DFT results

1. cubic barium metastannate: hybrid DFT (HSE06) computed energy band gap 2.48 eV [experiment: band gap = 3.1 eV (perovskite)]
2. NbSeI (space group F-43m), (110) face, 9.4 Å film: DFT (r2SCAN) (remark: doubtful: the reference from which the result counts may be unsound) surface energy per unit area 0.69 J/m^2
3. Pt₃Te₂ (space group R32), (10-10) face, 7.8 Å film: DFT (LDA) work function Φ 4.91 eV
4. Co₃Al₄ (space group R-3m), (10-11) face, 3.4 Å film: DFT-PBEsol surface energy per unit area 2.30 J/m^2
5. α-Ta2C (space group P-3m1), Ge substituting for C, 1 in 9: DFT (r2SCAN) unit cell dimension a 3.154 Å, c-axis lattice parameter 4.988 Å, average bond length at the dopant site (6 nearest neighbors) 2.381 Å, volume change per atom 3.796 %
6. Ga₂BN₃ (space group Imm2), neutral missing nitrogen atom (next to 1 B), 30-atom cell: hybrid DFT (HSE06) computed maximum gap around the Fermi energy 2.309 eV, computed HOMO-LUMO energy gap ΔEHL 0.916 eV, total magnetic moment per cell 1 Bohr magnetons, maximum spin magnetic moment on a single atom 0.225 Bohr magnetons
7. indium monobismuthide (InBi), (010) thin film, about 8 Å thick (on the ordered crystal's own axes), with Ga for the outermost In: DFT (r2SCAN) (remark: doubtful) electronic DOS in a window of about ±0.2 eV centered on the Fermi energy 0.579 states/eV per atom
8. ScTeI (space group Pmmn): DFT (LDA) reciprocal of the direction-averaged inverse hole effective mass 0.303 m_e
9. Ti₂WAl (space group P4/mmm), neutral tungsten-on-titanium antisite, 32-atom cell, from the pure elements: PET-OMat-S (machine-learned potential) defect formation enthalpy ΔHf 0.44 eV
10. YSc₂Ir₃ (space group P4/mmm), (110) face, 4.6 Å film: hybrid DFT (HSE06) (remark: doubtful: it includes the strain energy of another functional's geometry) surface energy per unit area 1.66 J/m^2
11. ordered Pd₃Te₀.₅S₀.₅ (space group Amm2): DFT-PBEsol average volume per atom 16.1 Å3/atom
12. Cd₃S₂Se (space group Fdd2), antimony substitutional on selenium, 1 in 4: DFT-PBEsol (remark: doubtful: the moment doesn't fit the electron count, so bands are partly filled on this k-mesh) computed HOMO-LUMO energy gap ΔEHL 0.000 eV
13. Mn₂FeB₂ (space group P4/mbm), (101) face, 7.7 Å film: MACE-MPA-0 (machine-learned potential) surface energy per unit area 3.17 J/m^2
14. silver mercuric iodide (Ag₂HgI₄) (space group P-42m), aluminum substitutional on mercury, 1 in 4: vdW-DF2 (remark: doubtful: it includes the strain energy of another functional's geometry) substitution energy E_sub -1.53 eV
15. ordered Rh₇Si₀.₅Ge₀.₅ (space group Fmm2): AM05 electronic DOS in a window of about ±0.4 eV centered on the Fermi energy 1.296 states/eV per atom
16. Sc3RuRh2Ga3 (space group P-62m): HSE03 electronic DOS in a window of about ±0.4 eV centered on the Fermi energy 0.611 states/eV per atom